Calculated properties

Calculations on CsCl-type CoHf with revPBE+D3 yield a site-resolved spin magnetic moment of Hf of 0.04 Bohr magnetons and a site-resolved spin magnetic moment of Co of 1.02 Bohr magnetons. Calculations on cubic Laves phase Co$_2$Hf with revPBE yield a site-resolved spin magnetic moment of Hf of 0.15 Bohr magnetons and a site-resolved spin magnetic moment of Co of 0.87 Bohr magnetons.